crystal & symmetry & case & method & remark & configurational energy (C2/c ordering taken as zero) [meV atom⁻¹] \\
\hline
NiPd3Au3Al & C222 & - & PBEsol & - & -8.039 \\
Pb3S2Te & C2/m & C2/m order & LDA & doubtful: it includes the strain energy of another functional's geometry & -10.67 \\